First-principles data

Compound  Symmetry  Functional  Minimum optical phonon frequency ω_min at the Γ point (imaginary modes negative) [cm-1]
trigonal Ti2TaSiC4  P3m1  DFT-PBEsol  93.63